Computed values

- SrO$_{3}$ (Aea2), (100) face, 11.7 Å film: optB88-vdW calculated E$_{g}$^dir 2.485 eV